DFT results

bare (111)-oriented Ir, band of the antisymmetric C-H stretch of CH3 bonded to Si (4 modes per cell) at the reacting site after the step SiMe3* → SiMe2* + Me* (earlier: SiMe3(NMe2) dissociates at its bond to NMe2), 1.0 nm² per periodic cell | r2SCAN+rVV10 (remark: such values missed their lab check in r2SCAN+rVV10; the product may have lower forms) | intensity-weighted band center in the harmonic approximation 3060 cm-1 | anharmonic frequency (Morse estimate) 2924 cm-1 | ν̃_harm with H replaced by ²H 2264 cm-1